## SnSb2S2Te2, two-dimensional crystal, biaxial strain ε_∥ = +4%
revPBE results
theoretical band gap: 0.20 eV